Crystal; Symmetry; System; Theory; Remark; Result
orthorhombic CaZnSn; Pnma; (001) face, 11.9 Å thick film; r²SCAN; -; work function 2.49 eV
Hf4ZrC4N; R3m; Sn substituting for Zr, 1 in 4; HSE; -; substitution energy 5.99 eV
SnSiGe2; Pmm2; neutral Sn-on-Si antisite (site 3 of 3), 32-atom cell; GGA-PBEsol; -; theoretical gap between filled and empty levels 0.000 eV
cubic MgScNi4; F-43m; point defect Zn(Ni), on 1 of 16 sublattice sites; vdW-DF-C09; doubtful: it includes the strain energy of another functional's geometry; substitution energy -0.01 eV
Zr3CoSi2; Pnma; (100) surface, 10.5 Å film; HSEsol; -; theoretical band gap 0.00 eV
Sc6MnAs2; -; (10-10)-oriented slab, film thickness ~12 Å, plane indexed on the ordered lattice, La replacing the outermost Sc atoms; HSE03; -; net moment 0.12 μB per atom
Pt2Te; P63/mmc; I substituting for Te, 1 in 8; r²SCAN; -; substitution energy 1.25 eV
hexagonal TlBr; P6_3/mmc; (10-10) face, 11.6 Å thick film; GGA-PBEsol; -; electron affinity 2.68 eV